hexagonal HfAgNiAl in #186
functional: MACE-MPA-0 (machine-learned potential)
elastic stiffness constant C44: 52.08 GPa
VRH Poisson's ratio: 0.320
longitudinal wave velocity of the polycrystalline aggregate: 4.622 km s⁻¹
polycrystalline shear wave velocity: 2.380 km s⁻¹
elastic Debye temperature θD: 311.6 K

NbRu3Si2 in P4/mmm
functional: DFT-PBEsol
K0: 269 GPa

KAgO2 in Pmmm
functional: N12
theoretical band gap Eg: 0.73 eV

tetragonal LiSr2AuO4 in #123
functional: B3PW91
theoretical band gap Eg: 3.23 eV

MgCo2Al3 in P4/mmm
functional: WC
density of states N(E) averaged over approximately EF ± 0.2 eV: 0.498 states/eV per atom

orthorhombic Ga2Al2N3P in #35
functional: PET-MAD-S 1.6 (machine-learned potential)
remark: without LO-TO splitting
highest phonon wavenumber at q = 0 (without LO–TO splitting): 631 cm-1

monoclinic LuBiO4 in #13
functional: hybrid DFT (HSE06)
remark: doubtful: it includes the strain energy of another functional's geometry
formation energy per atom: -1.98 eV atom⁻¹

tetragonal RuIrGa2 in #123
functional: PET-OMAD-S (machine-learned potential)
remark: without LO-TO splitting
highest phonon wavenumber at q = 0 (without LO–TO splitting): 246 cm-1

orthorhombic LiRhF4 in #65, uniaxially strained by +2.4% along [010]
functional: DFT-PBEsol
E_strain: 0.570 meV/atom
σ (uniaxial, tension positive): 0.625 GPa

tetragonal SrAl2Te4 in #97
functional: DFT (r2SCAN)
remark: without LO-TO splitting
highest phonon wavenumber at q = 0 (without LO–TO splitting): 353 cm-1

tetragonal Hf3VC2N2 in #99
functional: BEEF-vdW
remark: doubtful: the cell isn't fully relaxed
net magnetic moment μ: 0.17 μ_B/atom

phase III nitrate of potash, (10-10) plane strained biaxially by -0.5%
functional: DFT (r2SCAN)
E_strain: 0.241 meV/atom
average in-plane stress (σxx + σyy)/2 (tensile > 0): -0.153 GPa

orthorhombic BeCdSSe in #25
functional: hybrid DFT (HSE06)
CBM effective mass: 0.21 m0

tetragonal Si2GeC in #115
functional: TM
remark: doubtful: the cell and its end members may not have kept one structure
mixing enthalpy with respect to F-43m SiC and F-43m SiGe: 411.6 meV/atom

tetragonal ZnScZr2 in #99, with the lattice vectors of MgScZr2
functional: DFT (r2SCAN)
ab-plane ρ × λ: 13.45 10⁻¹⁶ Ω m²
ρ0 × λ (∥ c): 36.42 10⁻¹⁶ Ω m²

tetragonal Fe2CrCSn in #123
functional: hybrid DFT (HSE06)
remark: doubtful; without LO-TO splitting
highest phonon wavenumber at q = 0 (without LO–TO splitting): 590 cm-1